Calculations on interstitial H (charge +1; 1.3 Å into the Si from the interface; nearest its centre are H at 0.0 Å, Si at 1.6 Å and Si at 1.6 Å) in a stack of Si(110)–SiO2 interface with PBEsol on HSE06 geometries (remark: atoms' shifts narrowly missed their lab check; one small model of the interface) yield a defect-induced initial-state Si 2p CLS of a single atom at 3.8 Å from the centre of the defect of 0.40 eV.

Calculations on an O atom (of a hydroxyl; neighbours In at 2.23 Å (which has 6 O), In at 2.24 Å (6 O), Zn at 2.34 Å (6 O); H at 0.974 Å; 0.97 Å from the defect) at interstitial H (charge +1; as a hydroxyl; nearest metals In at 2.4 Å, Zn at 2.5 Å, Zn at 2.6 Å, In at 2.6 Å and In at 2.6 Å) in amorphous InGaZnO_x (In/Ga/Zn molar ratio 3/1/1) with r²SCAN ΔSCF (remark: a learned potential made the glass; without the cell's charged background, about 0.2 eV higher per unit of positive charge) yield a XPS chemical shift ΔEb of the O 1s level relative to its mean in the defect-free film of 1.09 eV.

With TASK, we obtain for a silicon vacancy (V_Si) in the vicinity of the Si(001)-Si4O5N2 interface (5.1 Å into the Si from interface 1, at a site bonded to 4 Si) (remark: one site in one model; one charge is only metastable; the same calculation in HSE06 missed its lab check) a (-1/-2) charge transition level above the Si VBM of 1.11 eV.

Calculations on polar orthorhombic (Pca21) HfO2 with Sr on 3.12% of the cation sites and compensating vacancies on 1.56% of the O sites ((001) film at +2% biaxial strain, one quasi-random Hf31SrO63 cell, uniform polarization reversal through the tetragonal structure) with HSE06 on r²SCAN+rVV10 geometries (remark: not checked against measurements; the tetragonal structure is no minimum here, so the path may pass by others) yield a switching barrier Eb of 53.6 meV per formula unit.

With HSE06 on r²SCAN geometries, we obtain for Cl substituting for C at the Si-core basal-plane 90° Shockley partial in SiC (P6_3mc) (4H polytype, Burgers vector 1/3⟨1-100⟩, line along ⟨11-20⟩, glide plane (0001), core structure: glide set, with the double-period reconstruction, one defect per 12.3 Å of line) (remark: the same calculation in r2SCAN missed its lab check in Si) a dislocation binding energy for a Fermi level 0.6 eV above the valence band maximum, positive if attractive of 1.45 eV and a dislocation binding energy for a Fermi level 2.91 eV above the valence band maximum, positive if attractive of 1.92 eV.

Calculations on single In adatom on a freestanding 1T-ZrSe2 monolayer with r²SCAN+rVV10 (remark: depends on the cell's size; not checked against measurements) yield a formation energy in the neutral charge state (μ_In from bulk In) of 0.16 eV.

With DFT-r2SCAN, we obtain for the (Mn(Ga) + Cd(Ga)) complex in wurtzite GaN (P6_3mc) (in its lowest form at each charge) (remark: not checked against measurements) a V_rel (q = +1, EF = VBM) of 7.0 Å^3, a V_rel (q = +1, EF = CBM) of 12.7 Å^3, a rate of change of the formation energy with equibiaxial tensile strain in (001), charge +1, Fermi level at the top of the valence band of -156 meV/% and a strain derivative of the defect formation energy under uniaxial tension along [100], charge state +1, Fermi level at the VBM of -53 meV/%.

Calculations on an O atom (bonded to 3 In and 1 Ga; 3.87 Å from the defect) at interstitial H (charge +1; as a hydroxyl; nearest metals In at 2.5 Å, Zn at 2.5 Å, Zn at 2.5 Å, Ga at 2.8 Å and Zn at 3.1 Å) in InGaZnO4 with an amorphous structure with LAK on r²SCAN geometries (remark: such values missed their lab check; a learned potential made the glass) yield a nuclear quadrupole coupling constant C_Q of ¹⁷O of 1.74 MHz.

Calculations on the reaction Ti(CH3)2Cp2(g) + 6 Al(CH3)2Cl(g) + 13/2 H2(g) → Al3Ti(s) + 3 Al(CH3)Cl2(g) + 2 CpH(g) + 11 CH4(g) with ωB97M-V with measured sublimation enthalpies and rev-vdW-DF2's formation energy of the solid (remark: this method missed its lab check) yield a change in enthalpy on reaction, ΔH, at 298 K of -5.86 eV.

With HSE06-D3(BJ)//r²SCAN+rVV10, we obtain for the reaction O-H* + O-Mg(OH)* → (O)2Mg* + H2O (condensation; following O-H* + MgCp2 → O-Mg(C5H5)* + CpH and then O-Mg(C5H5)* + H2O → O-Mg(OH)* + CpH; the grafted Mg is bonded to two O and one OH of the surface) on hydroxylated monoclinic HfO2(-111), with 2.3 terminal OH and 2.3 bridging OH per nm² (1.31 nm² cell) a lowest unoccupied energy level of the product slab with respect to vacuum, without any gaseous by-product of -1.71 eV.

With DFT-PBEsol, we obtain for layered hexagonal (held flat) Al0.75Sc0.25N with Zr on 6.25% of the cation sites and compensating vacancies on 2.08% of the cation sites (clamped to the wurtzite phase's (0001) plane at -2% biaxial strain, one quasi-random Al32Sc12Zr3N48 cell) (remark: not checked against measurements) an energy relative to the wurtzite film of 275.2 meV per formula unit.

Calculations on an interstitial C atom beneath the Ti(0001) surface (1.9 C atoms/nm², most stable site up to 2.15 Å deep) with BEEF-vdW on rescaled rev-vdW-DF2 geometries (remark: the same calculation in rev-vdW-DF2 missed its lab check on pure metals; magnetic, but relaxed without spin) yield a C incorporation energy referenced to gaseous CH4 minus 2 H2 (negative means exothermic) of -0.12 eV and a relative energy vs. surface C of -0.69 eV.

With r²SCAN+rVV10 on rev-vdW-DF2 geometries, we obtain for an ordered monolayer of the carboxylic acid C12H25NO2 (R-COOH → RCOO* + ½ H2, R = 11-aminoundecyl) on bare Co(0001) (5.44 molecules per nm², 2 per cell) (remark: not checked against measurements; uncertain by about 0.2 μB) a change in spin moment of the ferromagnetic slab upon adsorption of 0.2 μB per molecule.

Calculations on the etch step (*Ge)GeI3 → *GeI + GeI2(g) (GeI2 leaving; once the site has reacted with 2 HI) on Ge(111) capped by a monolayer of H, one on each topmost Ge (1.25 nm² cell) with RPBE//r²SCAN+rVV10 (remark: not checked against measurements) yield an E_rxn to the adsorbed product state of -0.07 eV.

Calculations on HF adsorbed on the Ru/Si-terminated (110) facet of RuSi with CsCl-type structure at an F precoverage of 12.3 per nm² (0.97 nm² cell) with rev-vdW-DF2 (remark: the surface itself rearranges; the layer rearranges into a lower form than its reference; the layer has a lower arrangement that the search missed; may include a further rebuilding of the surface) yield a F–H bond length in the adsorbate of 0.95 Å.

Calculations on C on Si's site near the interface of nitrided SiO2 on the polar faces of 4H-SiC (0.9 Å into the amorphous SiO2 from interface 2, the C face, (000-1), of 4H-SiC against nitrided SiO2, at a site bonded to 1 C + 3 O) with TASK (remark: one site in one model; one charge is only metastable; includes a wider rearrangement of the stack; not converged with the cell's size; its depth differs with its charge; the same calculation in HSE06 missed its lab check) yield an ε(+2/+1) − E_VBM, 4H-SiC of -0.74 eV.

With RPBE//rev-vdW-DF2, we obtain for the reaction cyclo[C(CH)CCCHCH]* → cyclo[CCCCHCH]* + CH* on Al-terminated D023-ZrAl3(110) (remark: not checked against measurements) a ΔEr (each adsorbed species calculated separately) of 0.61 eV.

Calculations on the reaction O-B(OMe)2* + H2O → O-B(OH)(OMe)* + MeOH (co-reactant's ligand exchange; following O-H* + B(OMe)3 → O-B(OMe)2* + MeOH; the grafted B is bonded to one O of the surface) on α-cristobalite SiO2(101) slab with 4.9 single Si–OH groups per square nanometer of surface (1.63 nm² cell) with transition-state theory on HSE06-D3(BJ)//r²SCAN+rVV10 with a ωB97M-V cluster correction (remark: r2SCAN+rVV10 missed its lab check on barriers; a higher saddle may lie on the way; the products lie above the transition state) yield a common logarithm of the reaction rate in s⁻¹ per open site under 1 Torr of reactant gas at 100 °C of -2.1, a common logarithm of the reaction rate in s⁻¹ per open site under 1 Torr of reactant gas at 200 °C of -1.5, a common logarithm of the reaction rate in s⁻¹ per open site under 1 Torr of reactant gas at 300 °C of -1.2, a common logarithm of the reaction rate in s⁻¹ per open site under 1 Torr of reactant gas at 400 °C of -0.9, a log10 of the rate constant (s⁻¹) for reaction from the adsorbed state at 100 °C of -0.2 and a log10 of the rate constant (s⁻¹) for reaction from the adsorbed state at 200 °C of 2.2.

With PW6B95-D3(BJ)//ωB97X-D3(BJ), we obtain for an intermediate of the gas-phase ligand exchange RhCl(CO)2 + Ga(CH3)3 → Rh(CH3)(CO)2 + Ga(CH3)2Cl (singlet, with both the old and the new bonds) (remark: not checked against measurements) a H − H(separated reactants) at 298 K of -134.5 kJ mol⁻¹.

With DFT-r2SCAN, we obtain for an In atom (bonded to 5 O; 3.18 Å from the defect) at interstitial H (charge -1; as a hydroxyl; nearest metals In at 2.6 Å, In at 2.7 Å, In at 2.9 Å, In at 3.2 Å and In at 3.2 Å) in In2O3 with an amorphous structure (remark: not checked against measurements; a learned potential made the glass; metals trap two of the electrons, and in HSE06 such forms are almost never as stable as charge +1; includes a lasting rearrangement of the glass; without the cell's charged background, about 0.2 eV higher per unit of positive charge; with the core hole its sign may differ) an initial-state In 1s binding energy relative to the average for indium in the defect-free film of -0.16 eV and an initial-state ΔBE(In 1s) vs. the same atom without the defect of 0.28 eV.

With DFT-HSE06, we obtain for Al on Sn's site next to F on O's site in rutile SnO2 (P42/mnm) (charge +1, spin 1/2, about Cs symmetry, nucleus: Sn with 6 O at 2.05 to 2.11 Å, 4.62 Å from the atom with the most spin, mean of 2 alike) (remark: the isotropic part lacks core polarization) a ¹¹⁹Sn isotropic hyperfine parameter of 29.5 MHz and an anisotropic ¹¹⁹Sn hyperfine coupling constant b (A∥ = a + 2b) of -1.79 MHz.

With DFT-r2SCAN, we obtain for an O atom (bonded to 1 In and 3 Zn at 1.90 to 2.14 Å) in amorphous indium-zinc oxide (1:1 In:Zn) (defect-free, quenched sample 6) (remark: such values missed their lab check; a learned potential made the glass) a nuclear quadrupole coupling constant C_Q of ¹⁷O of -1.68 MHz and an electric-field-gradient (EFG) asymmetry η of 0.41.

Calculations on Cl on O's site next to Y on Al's site in α-Al2O3 (R-3c) (charge 0, spin 1/2, about C1 symmetry, nucleus: O with 3 Al at 1.80 to 1.91 Å and 1 Y at 2.16 Å, 2.16 Å from the atom with the most spin) with r²SCAN on HSE06 geometries (remark: this charge is never the stable one; the sign means little, as η is near 1) yield an e²qQ/h for ¹⁷O of -2.91 MHz.

With ωB97M-V/SMD//B3LYP-D4, we obtain for the Si-O bond-breaking step in wet etching of Al silicate by aqueous H3PO4 (cluster model SiF3-OAl(OH)2(H2O)) (3 further explicit waters, etchant at 1 mol/L, associative path) (remark: this method missed its lab check; the metal has fewer neighbors than in many solids, so may react far more easily than its film; the metal may hold too few waters; forms with a further bridge, which can be much lower, were left out) a gas-phase electronic energy component of the Gibbs free energy of activation at 25 °C of 49.2 kJ mol⁻¹, an implicit-solvent correction to the activation free energy at 25 °C of 4.5 kJ mol⁻¹, a zero-point energy contribution to the Gibbs free energy of activation at 25 °C of -9.0 kJ mol⁻¹, a thermal enthalpy contribution to ΔG‡ at 25 °C of 0.5 kJ mol⁻¹ and an entropy correction (-TΔS) to the Gibbs activation energy at 25 °C of -2.7 kJ mol⁻¹.